## ZnHgMg₂S₄ in R3m, R3m ordering, 40% unlike pairs
HSE06 hybrid DFT results
total energy with respect to the R3m configuration with 20% unlike-atom pairs: 0.450 meV atom⁻¹

## Pb₄SSe₂Te in R3m, R3m ordering, 30% unlike pairs
SevenNet-l3i5 (machine-learned potential) results
total energy with respect to the R3m configuration with 20% unlike-atom pairs: 0.804 meV atom⁻¹